DFT results

| Formula | Method | Remark | Activation barrier with respect to the separately adsorbed reactants [eV] |
|---|---|---|---|
| Langmuir–Hinshelwood step cyclo[C(C(CH)(CH₃))CHCHC(CH₃)CHCH](a) + O(a) → cyclo[C(C(C)(CH₃))CHCHC(CH₃)CHCH](a) + OH(a) over Ru(0001) | r²SCAN+rVV10//rev-vdW-DF2 | the same calculation in rev-vdW-DF2 missed its lab check | 1.63 |
| reaction Ti(C2H5)CpCl2* + H* → TiCpCl2* + C2H6* on Al-terminated Al3Ti(110) | RPBE//rev-vdW-DF2 | a bond is so stretched that an adsorbate may be little more than its pieces; the barrier may be far too high, as the path may not begin at the reactant's lowest pose; the path may not begin at the reactant's pose | 0.59 |